Simulation summary

BEEF-vdW on rev-vdW-DF2 geometries predicts that an ordered monolayer of the carboxylic acid C9H18O2 (R-COOH → RCOO* + ½ H2, R = octyl) on bare ZrN(100) (4.77 molecules per nm², 1 per cell) (remark: this kind of calculation missed its lab check; such changes were mostly too negative) has a ΔΦ of 0.26 eV.
HSE06 on r2SCAN+rVV10 geometries predicts that V/N co-substituted anatase TiO₂ with 1 V on the Ti sublattice and 1 N on the O sublattice per 16 f.u. (stress-free, lowest-energy arrangement identified) (remark: the same calculation in r2SCAN+rVV10 missed its lab check; these methods wrongly put other TiO2 phases below rutile) has a relative energy (rutile = 0) of -86.3 meV per formula unit.
r2SCAN-D4/SMD//B3LYP-D4 with no outer waters and a literature proton hydration energy predicts that the H⁺-releasing reaction of aqueous [As(C₃H₂O₄)(OH)₄]⁻ to [AsO₂(C₃H₂O₄)(OH)]²⁻ + H₂O + H⁺ (ligand, in any protonation state: malonate) (remark: the same calculation in ωB97M-V/SMD missed its lab check; the method's mean absolute error on like measurements is 4.0 log units) has a negative base-10 logarithm of the acid dissociation constant at 25 °C of 7.8.
RPBE ΔSCF on r2SCAN+rVV10 geometries predicts that a Ti atom (bonded to 4 O) of intact adsorbed Ti(OiPr)4 on bare Cu(111) (coverage 0.67 per nm²) (remark: its lab check passed, but had no case like this; its calibration, in a metal, may not carry over; less sure for a transition metal in a compound) has an EB(Ti 2p3/2) (EF = 0, calibrated to one experimental line) of 456.25 eV.
PBEsol ΔSCF on r2SCAN geometries predicts that an O substitutional on N next to a Sc substitutional on Ga (ON–ScGa) in gallium nitride (charge +1, atom: N with 3 Ga at 1.94 to 1.95 Å and 1 Sc at 2.06 Å, 2.1 Å from the defect) (remark: such values missed their lab check) has a N 1s core-level binding energy shift from the defect-free crystal of 0.06 eV.
HSE06 on r2SCAN geometries gives an O atom (bonded to 1 In and 2 Zn at 1.97 to 2.11 Å) in amorphous ternary oxide containing indium and zinc in a mole ratio of 1 to 1 (sample 7, generated by quenching, no defect introduced) (remark: such values missed their lab check; a learned potential made the glass; the sign means little, as η is near 1) a nuclear quadrupole coupling constant C_Q of ¹⁷O of 3.68 MHz.
LAK on r2SCAN geometries predicts that InGaZnO4 (R3m) with Pb on 25% of the Ga sites (3.1×10²¹ cm⁻³) (crystal with Ga and Zn in separate layers, periodic array of neutral dopants, at the undoped r2SCAN lattice, no spin-orbit coupling) (remark: not checked against measurements; its carriers are neither clearly free nor bound) has a mean energy of the minority-spin Pb s level in the conduction band (above the valence band edge) of 2.53 eV, a bottom of the minority-spin Pb s level in the conduction band (above the valence band edge) of 1.82 eV, a top of the minority-spin Pb s level in the conduction band (above the valence band edge) of 2.81 eV, a filling of the minority-spin Pb s level in the conduction band of 5 % and a share on Pb of the minority-spin Pb s level in the conduction band of 34 %.
ωB97X-D3(BJ) predicts that the protonolysis reaction ScBr₃ + HN(CH₃)₂ → Sc(N(CH₃)₂)Br₂ + HBr in the gas phase has a ΔS of reaction at 1 bar and 298 K of -13.2 J/(mol K) and a change in zero-point energy on reaction of -14.6 kJ mol⁻¹.
r2SCAN predicts that Pt on Al's site in alpha-Al2O3 (R-3c) (net spin 1 μB at charge -4 and 0 μB at charge -5) (remark: it has rearranged away from the named sites; one charge is never the lowest (negative U); the same atoms are lower as another defect; an unsure charge correction) has a total mass-weighted distortion ΔQ (-4/-5) of 7.58 amu^½ Å and a maximum displacement of any atom between the q = -4 and q = -5 geometries of 0.96 angstrom.
HSE06 on r2SCAN+rVV10 geometries gives rock-salt ZnS doped with 33.3 at.% Ca (cation basis) (fully relaxed Zn₃₂Ca₁₆S₄₈ supercell, one special quasi-random structure) (remark: this method missed its lab check) a theoretical bandgap energy (counting any defect levels) of 2.84 eV.
r2SCAN on HSE06 geometries gives a substitutional Cd atom (CdC) in cubic diamond (carbon) (charge -1, spin 1/2, about C3v symmetry, nucleus: C with 3 C at 1.48 to 1.50 Å and 1 Cd at 1.90 Å, 3.09 Å from the atom with the most spin, mean of 3 alike) (remark: in a test radical the isotropic part was over 25% off the all-electron value) an A_iso(¹³C) of 5.64 MHz and an axial component b of the carbon-13 hyperfine tensor (A∥ = a + 2b) of 6.95 MHz.
ωB97M-V/SMD//B3LYP-D4 with 12 explicit outer waters gives the ionization equilibrium [In(C₁₀H₁₃N₂O₈)(H₂O)] + H₂O ⇌ H⁺ + [In(C₁₀H₁₂N₂O₈)(H₂O)₂]⁻ in water (ligand, in any protonation state: ethylenediaminetetraacetate) (remark: this method missed its lab check; the method's mean absolute error on like measurements is 1.6 log units) a negative base-10 logarithm of the acid dissociation constant at 25 °C of 1.7 and a standard-state reaction Gibbs free energy (25 °C) of 9.8 kJ mol⁻¹.
HISS gives a Si dangling bond (backed by two Si and one Ge, a centre of the Pb family) near the interface of SiO₂/Si₀.₅Ge₀.₅(001) interface with the Si₀.₅Ge₀.₅ strained to Si (0.9 Å into the Si0.5Ge0.5 from interface 1, total charge 0, reaction: Si• + NH3 → Si-NH2 + H) (remark: one path at one site in one model; the bonds that change differ from those named; the released atom ends up bonded, not free; may include a change elsewhere in the stack; the products have a lower arrangement; not checked against measurements) a relative energy of the final state (zero: separated neutral dangling bond and NH₃ gas molecule) of 0.09 eV.
r2SCAN with HSE06 band edges predicts that a Sr substitutional on Al (SrAl) in ordered In₀.₂₅Al₀.₇₅As (P-43m, No. 215) (alloy with an ordered atomic arrangement) (remark: a further charge may be stable; this method missed its lab check) has a highest stable defect charge state of 0.00 e and a lowest stable charge state q of -1 e.
DD-PBE0 on HSE06 geometries predicts that a Ge substitutional on Zr next to a Nb substitutional on Zr (GeZr–NbZr) in monoclinic zirconia (charge state -2, total spin 1/2, approximate point group C1) has a net spin magnetization summed over all Ge sites of 0.00 electrons, a net spin magnetization summed over all Nb sites of 0.75 electrons, a net spin magnetization summed over all O sites of 0.20 electrons and a net spin magnetization summed over all Zr sites of 0.06 electrons.
r2SCAN gives an H-containing Si vacancy near the interface of Si₄O₅N₂ on (001) Si (depth in Si = 3.4 Å, relative to interface 1) (remark: one site in one model; a nearby site is lower; a lower state of another sort isn't counted; a broken-symmetry spin state; not checked against measurements) an energy released on binding a free H atom, with the defect in charge state 0 both before and after of 3.29 eV, a dissociation energy to release a free H atom with the Fermi level at the VBM of Si (positive if bound) of 3.29 eV and a H detachment energy to a free atom (electron chemical potential at Si midgap, positive if bound) of 3.29 eV.
r2SCAN+rVV10 gives CF₄ on an a-HfO₂ slab with a surface density of 6.7 F per nm² (associative (non-dissociative) adsorption at 0.84 nm⁻²) (remark: one small patch, and a learned potential made the glass; the surface is metastable, as it has a lower form) a substrate deformation energy E_def,sub of 0.01 eV, an adsorbate strain energy (distortion/interaction analysis) of 0.01 eV, a ΔE_int of the deformed adsorbate and slab of -0.49 eV, a nonlocal dispersion component of E_ads of -0.27 eV, a change in zero-point energy upon adsorption of 0.02 eV and a highest harmonic wavenumber of the adsorbate of 1283 cm^-1.
r2SCAN predicts that an O atom (bonded to 1 In, 1 Ga and 1 Zn; 3.61 Å from the defect) at interstitial H (charge +1; as a hydroxyl; nearest metals Ga at 2.4 Å, In at 2.5 Å, Zn at 2.6 Å, Zn at 2.7 Å and In at 3.2 Å) in amorphous mixed oxide of indium, gallium and zinc in the atomic proportions 2:1:3 (remark: not checked against measurements; a learned potential made the glass; includes a lasting rearrangement of the glass; without the cell's charged background, about 0.2 eV higher per unit of positive charge; with the core hole its sign may differ) has an O 1s binding energy shift in the initial-state approximation, relative to the O mean in the pristine film of -0.18 eV and an initial-state chemical shift of the O 1s XPS binding energy from the same atom's defect-free value of 0.08 eV.
r2SCAN+rVV10 gives the reaction Hf(OH)* + F* + H2O(g) → Hf(OH)2* + HF(g) at a top Hf atom (originally bonded to 6 F) on (100)-oriented HfF₄ surface (simulation cell with a 1.52 nm² cross-section parallel to the surface) (remark: not checked against measurements) a reaction energy of the ligand's uptake of 0.29 eV.
ωB97M-V/C-PCM//B3LYP-D4 gives the aqueous oxidation of the Si-Si bond of Si(SiH3)3-SiH3 (a cluster model of silicon) by H2O2 with NH3 (3 further explicit waters, etchant at 1 mol/L, its parts already together, multistep oxidation) (remark: this method missed its lab check) a ΔG‡ at 25 °C (maximum rise in G from the reactants or any prior minimum) of 81.6 kJ mol⁻¹ and a log10 of the reaction rate per bond in 1/s from the Eyring equation at 25 °C with the preassociated etchant complex at 1 M of -1.5.
optB86b-vdW gives a parallel bilayer of MoSi2N4 sliding from AbBcBbA BcCaCcB to AbBcBbA CaAbAaC stacking (under a vertical pressure of 4 GPa, sites lettered from the bottom, anions in capitals) (remark: not checked against measurements) a lattice constant a (taken from the isolated layer and kept fixed) of 2.903 angstrom, a change in the electrostatic potential offset (upper vacuum plateau minus lower) of -513.8 mV, a switchable 2D sheet polarization (half the size of the change in dipole per area normal to the plane) of 2.275 pC/m, an ideal interlayer shear strength of 1035 MPa, a 2D elastic stiffness constant C11 of the monolayer of 539.1 N/m and a 2D elastic stiffness constant C12 of the monolayer of 155.6 N/m.
B3LYP-D4/C-PCM gives the aqueous hydrolysis intermediate for Si-O bond scission in the SiO₂ model cluster Si(OH)₂F-OSi(OH)₃ by H2O (no further explicit waters, etchant at 1 mol/L, associative path; at this point: adduct) an interatomic distance r(Si-O) for the bond to the departing group of 1.645 angstrom.
r2SCAN on r2SCAN+rVV10 geometries gives lanthanum substituting for aluminum at the 180-degree domain wall on (10-10) in wurtzite AlN (zigzag inversion domain wall IDB*, defect charge 0, one defect in every 185 Å² of wall plane, wall held planar throughout its motion) (remark: not checked against measurements; the path didn't fully converge) a barrier to the wall stepping through the defect in the more favourable direction of 6.005 eV, a barrier to the wall stepping through the defect in the less favourable direction of 6.110 eV, an overall DW propagation barrier across the defect site (easier direction) of 6.162 eV and an overall energy barrier for the domain wall to pass the defect, harder direction of 6.234 eV.
RPBE on r2SCAN geometries predicts that Cd migration by the vacancy mechanism in TiSi2 (Fddd) (on Si's site, paired with a vacancy of Si, axes a < b < c) (remark: not checked against measurements; activation energies built on it missed their lab check) has a barrier to migration parallel to the (001) plane of 1.00 eV, an upper-bound activation energy for migration in three dimensions of 1.17 eV and a highest saddle-point energy for solute jumps, relative to the most stable solute–vacancy pair of 0.91 eV.
PBEsol gives ZrO₂ (polar orthorhombic Pca2₁) doped with Ga on 6.25% of the cation sublattice and charge-balanced by vacancies on 1.56% of O sites (film orientation (001), biaxial strain 0%, one Zr₃₀Ga₂O₆₃ SQS, switching path: uniform, polar ↔ spacer layer swap) (remark: not checked against measurements) a switching barrier Eb of 26.4 meV per formula unit, an energy of the switched state relative to the initial state, with the dopant sites unchanged of 20.8 meV per formula unit and a switched charge density along c divided by two (Ps) of 43.0 μC/cm2.
LAK with a full core hole on r2SCAN geometries predicts that an O atom (neighbours Ga at 1.85 Å (which has 4 O), Ga at 1.85 Å (4 O), In at 2.31 Å (5 O); 2.44 Å from the defect) at an O vacancy (charge 0; the missing O was bonded to 2 In and 2 Ga; nearest metals In at 1.9 Å, Ga at 2.1 Å, Ga at 2.2 Å, In at 2.4 Å and Zn at 2.9 Å) in amorphous mixed oxide of indium, gallium and zinc in the atomic proportions 2:1:2 (broadening = 1 eV, energy calibrated to expt. ZnO peak) (remark: not checked against measurements; a learned potential made the glass; it may ionize in a larger cell) has a peak absorption cross section at the oxygen K edge (1st peak out of 3) of 0.81 Mb, an oxygen K-edge photoabsorption cross section at peak 2 of 3 of 0.46 Mb and an O K-edge absorption cross section at the 3rd of 3 peaks of 0.43 Mb.
PBEsol on r2SCAN geometries gives Os migration by the vacancy mechanism in Ni3Si (Pm-3m) (on Ni's site, paired with a vacancy of Ni, rich limits set by the pure elements or spontaneous vacancies, ignoring other compounds) (remark: the same calculation in r2SCAN missed its lab check; diffusion in real samples may be far faster) a Ni-rich activation energy for diffusion via equilibrium vacancies of 2.89 eV and a Si-rich activation energy for diffusion via equilibrium vacancies of 2.19 eV.
PBEsol gives randomly distributed Ir_Ta substitutional defects in tantalum (Im-3m, No. 229) (3.0 for every 100 atomic sites of the perfect crystal) a density of states at the Fermi level of 1.1 states/(eV atom).
RPBE//rev-vdW-DF2 predicts that the reaction 2 WOCl4(g) + 3 HCHO(g) → W(s) + WO2Cl2(g) + 3 CO(g) + 6 HCl(g) (remark: this method missed its lab check, putting depositions too far uphill) has an electronic energy of reaction of 2.50 eV, a Gibbs free energy of reaction at 200 °C and 1 bar partial pressure of each gas of -1.32 eV, a Gibbs free energy of reaction at 300 °C and 1 bar partial pressure of each gas of -2.00 eV and a Gibbs free energy of reaction at 400 °C and 1 bar partial pressure of each gas of -2.69 eV.
r2SCAN predicts that Mo migration by the vacancy mechanism in RhAl (Pm-3m) (on Rh's site, paired with a vacancy of Rh) (remark: not checked against measurements; activation energies built on it missed their lab check) has an activation energy for migration in three dimensions of 3.51 eV and a highest saddle-point energy for solute jumps, relative to the most stable solute–vacancy pair of 3.51 eV.
PBEsol ΔSCF on r2SCAN+rVV10 geometries gives a surface Ta atom (bonded to 5 N, and to N of the adsorbate; 0.5 Å below the adsorbate-free surface's top heavy atom; one of 3 alike) beside intact adsorbed Hf(NMe2)4 on distorted, bare (100) slab of cubic TaN (coverage = 0.65/nm2) (remark: its lab check passed, but had no case like this; the thin slab distorts; the surface is metastable, as it has a lower form; the slab is probably too thin, so it may be 0.4 eV off) a Ta 4f7/2 core-level shift with respect to the substrate line of -0.16 eV.
PBE0-D3(BJ)//ωB97X-D3(BJ) predicts that the gas-phase dissociative ionization e⁻ + Zn(NMe2) → Zn + NMe2⁺ (rearranged) + 2 e⁻ (remark: not checked against measurements) has a thermochemical threshold at 0 K of 6.25 eV.